Computed values

When the reaction O-H* + SiH2Me2 → O-SiHMe2* + H2 (first ligand exchange) on α-cristobalite SiO₂(101) surface with 4.9 single silanol groups/nm² (1.63 nm² cell) is calculated with HSE06-D3(BJ)//r2SCAN+rVV10 with a CCSD(T) cluster correction (remark: r2SCAN+rVV10 missed its lab check on barriers), the activation energy from the adsorbed state is 1.79 eV, the ΔE‡ relative to separated reactants is 1.39 eV, the reverse barrier height measured from the adsorbed product state is 2.75 eV and the overall barrier E_b (biggest climb from any state to a downstream state, up to and including desorption) is 1.79 eV.

We ran RPBE//r2SCAN+rVV10 on the reaction Br* + H* → HBr(g) (recombinative desorption) at two neighbouring top atoms (Ge-Br and Sn-H) on otherwise H-saturated Ge(111) (1.25 nm² cell) (remark: not checked against measurements) and found that its reaction energy including product desorption is 1.36 eV.

We ran r2SCAN on HSE06 geometries on Al on Si's site next to Al on Si's site in 3C-SiC [F-43m] (3C polytype, charge -1, spin 1/2, about C2v symmetry) and found that its total spin population on the Al atoms is 0.05 electrons, its total spin population on the C atoms is 0.93 electrons and its total spin population on the Si atoms is 0.02 electrons.

We ran RPBE//r2SCAN+rVV10 on the reaction O-H* + Ru(EtCp)2 → O-Ru(EtCp)* + EtCpH (first ligand exchange) on hydroxylated monoclinic HfO2(-111), with 2.3 terminal OH and 2.3 bridging OH per nm² (1.31 nm² cell) (remark: r2SCAN+rVV10 missed its lab check on barriers; the path ends above the lowest product, and the step's own rise may be far lower; the reference surface relaxed to a lower form) and found that its max(E_j − E_i) over all states i and later states j of the reaction path, including the desorbed state is 2.64 eV.

When the Pt–C complex (Pt_Si–C_Si) in Si (net spin 0 μB at charge 0 and 1 μB at charge -1) is calculated with DFT-r2SCAN (remark: such barriers missed their lab check, and real ones can be far lower), the ΔE_b for electron capture, q = 0 (classical, from potential energy curves along the configuration coordinate) is 0.00 eV, the Marcus-theory energy barrier to electron capture, initial charge 0 is 0.00 eV and the nonradiative hole capture barrier in the Marcus approximation, charge state -1 before capture is 1.40 eV.

When the reaction B-N-H* + Ti(NMe2)4 → B-N-Ti(NMe2)3* + HNMe2 (next cycle's ligand exchange; following N-H* + BCl3 → N-BCl2* + HCl and then N-BCl2* + NH3 → N-BCl(NH2)* + HCl and then N-BCl(NH2)* + NH3 → N-B(NH2)2* + HCl; the grafted B is bonded to one NH of the surface) on β-Si₃N₄(0001) functionalized with 6.0 NH₂ and 6.0 NH per square nanometer (1.50 nm² cell) is calculated with HSE06-D3(BJ)//r2SCAN+rVV10, the calculated initial band gap E_g of the thin slab with its surface states is 4.17 eV, the highest occupied level of the slab relative to the vacuum level before the reaction is -4.92 eV, the energy of the slab's lowest unoccupied state relative to the vacuum level before reaction is -0.75 eV, the calculated thin-slab E_g including surface states after reaction and desorption of any gaseous byproduct is 4.05 eV, the highest occupied orbital energy E_HOMO of the reacted slab (vacuum level at zero, any gaseous product desorbed) is -4.93 eV and the post-reaction slab LUMO (vs. vacuum, any volatile product removed) is -0.88 eV.

When the Y–Be complex (Y_Al–Be_Al) in AlN (charge 0, spin 1/2, about C1 symmetry, nucleus: Al with 4 N at 1.88 to 1.90 Å, 4.37 Å from the atom with the most spin) is calculated with DFT-HSE06 (remark: the isotropic part lacks core polarization), the a_iso(²⁷Al) is 15.3 MHz and the ²⁷Al anisotropic hyperfine constant b (A∥ = a + 2b) is 3.94 MHz.

We ran DFT-HSE06 on Ag on Zn's site next to N on O's site in wurtzite ZnO [P63mc] (charge +3, spin 1/2, about Cs symmetry) and found that its total spin population on the Ag atoms is -0.11 electrons, its total spin population on the N atoms is 0.81 electrons, its total spin population on the O atoms is 0.27 electrons and its total spin population on the Zn atoms is 0.02 electrons.

When Si substituting for Ru at the Σ5 (210)[001] symmetric tilt grain boundary in RuAl with the CsCl structure (substituting on the most compressed Ru site, one solute atom per 1.19 nm²) is calculated with DFT-r2SCAN (remark: not checked against measurements), the energy of the segregated solute minus that of the solute on a substitutional site in bulk RuAl is 0.41 eV.

When the surface reaction H₂(a) → 2 H(a) on molybdenum (321) precovered with 1.8 ethylbenzene (PhEt) molecules per square nanometre (1.67 nm² cell, PhEt: ethylbenzene) is calculated with optB88-vdW//rev-vdW-DF2 (remark: not checked against measurements; it may split as it lands), the reaction energy at infinite separation of the adsorbed species is -1.21 eV.

When the H–Sn complex (Hᵢ–Sn_Ga) in GaN (net spin 1 μB at charge +1 and 0 μB at charge 0, in a metastable form at charge +1) is calculated with HISS + one-dimensional multiphonon theory with HSE06 coupling (remark: one charge is never the lowest (negative U); such values missed their lab check badly, and real capture can be far faster), the σ_p(T = 300 K) for direct multiphonon capture of a hole at a defect of charge 0 is 9.5e-17 cm².

When the band of the wag of CH2 bonded to two C (2 modes per cell) at the reacting site after the step Ru(EtCp)2 → C14H17Ru* + H* (Ru(EtCp)2 dissociates at a C-H bond of an ethyl's CH3) on pristine Ir(111) slab (1.0 nm² cell) is calculated with rev-vdW-DF2 (remark: not checked against measurements; the product may have lower forms), the IR intensity per cell from the dynamic dipole normal to the surface is 0.4 km/mol.

When TaF₅ adsorbed on Al-terminated Al₃Ta(110) precovered with 15.1 F per nm² (1.4 nm² cell) is calculated with rev-vdW-DF2 (remark: the surface itself rearranges; the layer rearranges into a lower form than its reference; an adsorbed state may be short-lived; the layer has a lower arrangement that the search missed; the search may have missed a lower arrangement of the layer; may include a further rebuilding of the surface), the longest Ta–F bond in the adsorbed species is 1.89 angstrom.

When vacancy-mediated migration of Ir in cubic HfN [Fm3̄m, no. 225] (on N's site, paired with a vacancy of N) is calculated with PBEsol on r2SCAN geometries (remark: not checked against measurements), the solute–vacancy binding enthalpy at 0 K (positive when the pair is bound) is 0.05 eV.

When Si₃H₈* dissociation into SiH₃SiH₂SiH₂* and H* on Si-terminated Mo₃Si(110) with 14.8 preadsorbed F atoms per nm² (1.35 nm² cell) is calculated with harmonic transition-state theory on optB88-vdW//rev-vdW-DF2 (remark: the same calculation in rev-vdW-DF2 missed its lab check on clean surfaces' barriers; the surface itself rearranges; the layer rearranges into a lower form than its reference; it may split as it lands; the layer has a lower arrangement that the search missed; counts from the reactant's rearranged layer; the top may be too high, as its layer is in a higher form than the reactant's; may include a further rebuilding of the surface), the log10 k_fwd (s⁻¹) at 200 °C is 3.5, the log10 k_fwd (s⁻¹) at 300 °C is 4.8 and the log10 k_fwd (s⁻¹) at 400 °C is 5.7.

We ran HISS on a regular Si-Si bond site with chlorine added near the interface between SiO₂ and a (001)-oriented Si substrate (model 2) (1.9 Å into the Si from interface 1) (remark: one site in one model; the defect moves or rebonds away from this site; includes a wider rearrangement of the stack; its rebonding leaves an atom further out short of a bond; the same calculation in HSE06 missed its lab check) and found that its (+1/0) charge transition level above the Si VBM is 0.54 eV.